DFT results

Compound, Symmetry, Method, Calculated lowest direct band-gap energy E_dir [eV]
BeMg2SeTe2, "Imm2, no. 44", PBEsol, 1.585